Calculated properties

| formula | case | theory | remark | result |
|---|---|---|---|---|
| SiO₂(101) surface (α-cristobalite) bearing 4.9 OH/nm² as single silanols | reaction O-Si(nPr)Cl2* + H2O → O-SiCl2(OH)* + C3H8 (co-reactant's ligand exchange; following O-H* + Si(nPr)Cl3 → O-Si(nPr)Cl2* + HCl; the grafted Si is bonded to one O of the surface), 1.63 nm² simulation cell | ωB97M-V//r²SCAN+rVV10 with a CCSD(T) cluster correction | r2SCAN+rVV10 missed its lab check on barriers; a higher saddle may lie on the way | barrier height referenced to the adsorbed state 2.48 eV; apparent barrier referenced to separated reactants 1.82 eV; reverse activation energy from the adsorbed products 3.02 eV |
| otherwise Cl-covered Si(001)-2×1 | reaction SnH4(g) → SnH3* + H* (dissociative adsorption) at the two atoms of one dimer (bare Si and bare Si), 2.36 nm² cell | HSE06-D3(BJ)//r²SCAN+rVV10 | r2SCAN+rVV10 missed its lab check on barriers | E_act (adsorbed reactants → TS) 0.01 eV; E(TS) − E(separated reactants) -1.05 eV; ΔE‡_rev 1.81 eV |